Computed values

Q: What does BEEF-vdW give for a slab cut parallel to the (100) plane of CrCo₅ (slab thickness ca. 7 Å, Miller indices {110} referred to the underlying cubic lattice) (remark: doubtful)?
A: The net magnetic moment is 0.87 μB/atom.

Q: What does DFT (r2SCAN) give for a (100) slab of AlZrTaO₆ in No. 102 (slab thickness = 7.0 Å)?
A: The surface energy is 1.39 J/m2.

Q: What does DFT-PBEsol give for the point defect V_{Cl}× in Rb₂CaCl₂I₂ in No. 139 (supercell of 35 atoms)?
A: The net spin moment of the cell is 1 μB and the largest spin moment on one atom is 0.056 μB.

Q: What does DFT (r2SCAN) give for the (11-20) surface of InGa4P4As in R3m (3.9 Å film)?
A: The ionization energy is 5.73 eV.

Q: What does DFT (LDA) give for a (100) slab of SrMgPt₂Sn in No. 119 (slab thickness = 8.7 Å)?
A: The work function is 3.84 eV.

Q: What does HSEsol give for the point defect Ni_{Sb}× in Zr₃Ti₃NiSb₂ in No. 157 (supercell of 27 atoms)?
A: The density of states within about 0.4 eV of the Fermi level is 0.689 states/eV per atom.

Q: What does DFT-PBEsol give for Ba₃La₆Co₂Cu in No. 162?
A: The density of states within about 0.4 eV of the Fermi level is 1.216 states/eV per atom, the shear modulus (Hill average) is 7.87 GPa, the Young's modulus (Hill average) is 20.95 GPa, the highest zone-centre vibration of the computed cell is 149.8 cm⁻¹, the Poisson's ratio (Hill average) is 0.331 and the longitudinal speed of sound in a polycrystal is 2.364 km/s.

Task: estimate the SevenNet-0 (machine-learned potential) result for Sr₃LaNi₈ in No. 160.
Answer: shear modulus (Hill average) 21.92 GPa, Young's modulus (Hill average) 60.73 GPa, elastic constant C11 123.3 GPa, elastic constant C12 72.35 GPa, elastic constant C13 67.60 GPa and elastic constant C33 131.7 GPa